Within HISS, an S-substituted two-Si-backed N dangling bond in the interface region of Si3N4 on polar GaN surfaces (2.5 Å into amorphous Si3N4 from interface 2 (N face, (000-1), of GaN)) (remark: one site in one model; one charge is only metastable; the glass itself may hold the carrier; the same calculation in HSE06 missed its lab check) is found to have an E(0/-1) − E_V, with E_V of GaN of 4.89 eV, an E(0/-2) − E_V, with E_V of GaN of 4.80 eV and an E(-1/-2) − E_V, with E_V of GaN of 4.72 eV.
Within TASK, an N vacancy near the interface of SiO2 on GaN(1-100) (1.7 Å into the GaN from interface 1, at a site bonded to 4 Ga) (remark: one site in one model; one charge is only metastable; the defect moves or rebonds away from this site; the same calculation in HSE06 missed its lab check) is found to have an E(+1/0) − E_V, with E_V of GaN of 3.62 eV.
interstitial O near the HfO2/GaN(0001) interface (4.4 Å into amorphous HfO2 from interface 2 (N face, (000-1), of GaN against HfO2), bonded to 3 Hf + 1 O at charge 0 and to 4 Hf at charge -2) was studied in TASK (remark: one site in one model; a metastable level in HSE06; includes a wider rearrangement of the stack; not converged with the cell's size; the same calculation in HSE06 missed its lab check), where its E(0/-1) − E_V, with E_V of GaN equals 0.99 eV.
C_Ga near the Al2O3/GaN(0001) interface (Ga-face GaN(0001)/Al2O3, interface no. 1, 3.3 Å on the GaN side) was studied in TASK (remark: one site in one model; a metastable level in HSE06; includes a wider rearrangement of the stack; involves a charge at which the stack's own anions bond to each other; an unsure charge correction; the same calculation in HSE06 missed its lab check), where its E(+3/+2) − E_V, with E_V of GaN equals 1.50 eV.